With DFT (PBEsol), we obtain for interstitial H at the coincidence interface of tetragonal MoSi2(110) with bcc Ta(110) (solute coverage 1 atom per 1.06 nm², 3:7 coincidence cell, 24.7° rotation, Ta strained 1.4% and -3.1%) (remark: not checked against measurements; an idealized interface, with no sites tried inside the Ta) a segregation energy from an interstitial site in bulk MoSi2 (negative if bound) (most stable site) of -1.53 eV.